Computed values

When the (110) surface of Sc2CrF8 in C2/m (5.1 Å film) is calculated with PET-OMat-S (machine-learned potential), the surface energy σ is 0.44 J m⁻².
We ran HISS on the (110) surface of ZrSnO4 in C2/c (9.2 Å film) (remark: doubtful: it includes the strain energy of another functional's geometry) and found that its surface energy σ is 1.43 J m⁻².
We ran PET-OMat-S (machine-learned potential) on the (001) triclinic Mg5Rh4Ga2 surface in P-1, #2 (film 22.4 angstroms in thickness) and found that its surface energy σ is 1.46 J m⁻².
We ran r2SCAN+SOC on the (110) orthorhombic AgCu6 surface in Immm, #71 (film 8.4 angstroms in thickness) (remark: doubtful: it includes the strain energy of another functional's geometry) and found that its surface energy σ is 1.39 J m⁻².
We ran r2SCAN+D4+SOC on the (001) monoclinic CuIn2Sb2 surface in P21/c, #14 (film 8.4 angstroms in thickness) (remark: doubtful: it includes the strain energy of another functional's geometry) and found that its surface energy σ is 0.50 J m⁻².
We ran DFT (LDA) on the (100) tetragonal PbSn4S5 surface in I4, #79 (film 13.7 angstroms in thickness) (remark: doubtful: it includes the strain energy of another functional's geometry) and found that its surface energy σ is 0.36 J m⁻².
When the (110) tetragonal Ca3MgIn4 surface in P4/mmm, #123 (film 13.1 angstroms in thickness) is calculated with DFT (LDA) (remark: doubtful: it includes the strain energy of another functional's geometry), the surface energy σ is 0.71 J m⁻².
We ran MACE-MPA-0 (machine-learned potential) on the (110) tetragonal Zr2CoNiSb2 surface in I-42d, #122 (film 6.4 angstroms in thickness) and found that its surface energy σ is 1.50 J m⁻².
When the (110) cubic MgRuNiGa surface in F-43m, #216 (film 8.4 angstroms in thickness) is calculated with DFT (r2SCAN), the surface energy σ is 1.74 J m⁻².
We ran DFT-PBEsol on the (100) tetragonal Zn5S4Se surface in I-4m2, #119 (film 7.7 angstroms in thickness) and found that its surface energy σ is 0.49 J m⁻².
When the (100) orthorhombic La3Cu2Sn2 surface in Immm, #71 (film 8.8 angstroms in thickness) is calculated with MACE-MPA-0 (machine-learned potential), the surface energy σ is 0.89 J m⁻².
We ran hybrid DFT (HSE06) on the (11-20) surface of RbGaSbH in P3m1 (6.5 Å film) and found that its surface energy σ is 0.36 J m⁻².